We ran r²SCAN+rVV10 on the band of the rock of CH3 bonded to N (mixed with the rock of CH3 bonded to C; the higher in wavenumber of 2 such; one mode per cell) at the reacting site before the step O-Hf(NEtMe)(OH)2* + H2O → O-Hf(OH)3* + HNEtMe (earlier: Hf(NEtMe)4 binds at O-H and loses NEtMe as HNEtMe, then H2O replaces the grafted group's NEtMe with OH, releasing HNEtMe (twice)) on hydroxylated (101) face of α-cristobalite SiO2 with 4.9 OH nm⁻² present as single silanols (slab model with a cell area of 1.6 nm²) and found that its share of the named motion in the band is 32 %.